DFT results

Task: estimate the PBEsol result for KMgP (space group P4/nmm) (remark: without LO-TO splitting).
Answer: top zone-centre optical mode 341 cm-1